We ran r2SCAN on β-C2S (P2_1/c, #14) and found that its density is 3.33 g/cm³, its energy above competing phases is 14 meV/atom and its cohesive energy is 6.20 eV/atom. Experimentally, it has a density of 3.2 g/cm³ (β).
We ran r2SCAN on HfNb2C3 (Immm, #71) and found that its density is 9.54 g/cm³, its energy above competing phases is 6 meV/atom, its cohesive energy is 7.81 eV/atom and its states at Fermi level is 0.29 per eV per atom.
We ran r2SCAN on UTi4N4 (I4/m, #87) and found that its density is 7.65 g/cm³, its energy above competing phases is 164 meV/atom, its cohesive energy is 6.39 eV/atom and its states at Fermi level is 0.67 per eV per atom.
When HgO (I4/mmm) is calculated with r2SCAN, the density is 12.54 g/cm³, the energy above competing phases is 163 meV/atom, the cohesive energy is 1.89 eV/atom and the states at Fermi level is 0.22 per eV per atom. In experiments on HgO (Pnma), the density is 11.14 g/cm³ (298 K) and the cohesive energy is 401.32 kJ/mol (enthalpy of atomisation at 298 K).
When Cu2GeTeS2 (Cc, #9) is calculated with r2SCAN, the density is 5.18 g/cm³, the energy above competing phases is 64 meV/atom and the cohesive energy is 3.57 eV/atom.
We ran r2SCAN+rVV10 on magnesium metastannate (Cmcm, #63) and found that its density is 5.93 g/cm³, its energy above competing phases is 147 meV/atom and its cohesive energy is 4.98 eV/atom.
When La2Ni2Zn (Immm, #71) is calculated with r2SCAN, the density is 7.54 g/cm³, the energy above competing phases is 2 meV/atom, the cohesive energy is 4.04 eV/atom and the states at Fermi level is 0.77 per eV per atom.
We ran r2SCAN+rVV10 on EuBiO2Br2 (P4mm, #99) and found that its density is 7.49 g/cm³, its energy above competing phases is 2 meV/atom, its cohesive energy is 4.29 eV/atom and its states at Fermi level is 0.43 per eV per atom.
We ran r2SCAN+rVV10 on Cu2CdGeTeSe3 (Cm) and found that its density is 5.84 g/cm³, its energy above competing phases is 18 meV/atom and its cohesive energy is 3.36 eV/atom.
When Ta3Pd3Te14 (P2_1/m, #11) is calculated with r2SCAN+rVV10, the density is 8.04 g/cm³, the energy above competing phases is 0 meV/atom, the cohesive energy is 4.04 eV/atom and the states at Fermi level is 0.34 per eV per atom.
When LiNd4Se5 (I4/m, #87) is calculated with r2SCAN, the density is 6.27 g/cm³, the energy above competing phases is 1 meV/atom and the states at Fermi level is 0.33 per eV per atom.
We ran r2SCAN+rVV10 on Rb4OI2 (I4/mmm, #139) and found that its density is 3.73 g/cm³, its energy above competing phases is -5 meV/atom and its cohesive energy is 2.79 eV/atom.
We ran r2SCAN+rVV10 on Ba2BiSb2 (Immm, #71) and found that its density is 6.60 g/cm³, its energy above competing phases is -4 meV/atom, its cohesive energy is 3.54 eV/atom and its states at Fermi level is 0.43 per eV per atom.
We ran r2SCAN on ZrTiInN (P6_3mc, #186) and found that its density is 7.01 g/cm³, its energy above competing phases is 29 meV/atom, its cohesive energy is 5.58 eV/atom and its states at Fermi level is 0.46 per eV per atom.
When Mo5C2 (C2/c, #15) is calculated with PBEsol, the density is 9.39 g/cm³, the energy above competing phases is 47 meV/atom and the states at Fermi level is 0.64 per eV per atom.
When Rb2MgV2O7 (P-421m) is calculated with r2SCAN+U, the density is 3.17 g/cm³ and the energy above competing phases is -13 meV/atom.